Hf3Ge2 [P4/mbm, No. 127] by PET-OMat-S (machine-learned potential) -> ΔHf -0.69 eV atom⁻¹
GeSi5 [I-4m2, No. 119], neutral vacant germanium site, 30-atom supercell, Ge-rich conditions by PET-MAD-S 1.6 (machine-learned potential) -> defect formation energy 3.85 eV